{"compound": "F-covered AlN(0001) (3 F per 4 topmost Al)", "system": "surface Al atom (bonded to 3 N, and to Cl of the adsorbate; 1.7 Å below the adsorbate-free surface's top heavy atom; one of 2 alike) beside intact adsorbed ZrCl4, coverage 1.00 per nm²", "method": "r²SCAN+rVV10", "remark": "the slab has an unscreened polarization field; a bond of the surface opens", "Al-N bond length (min) [Å]": 1.87, "maximum bond distance r_max(Al–N) [Å]": 1.90, "aluminum–chlorine bond distance to the adsorbate [Å]": 2.29}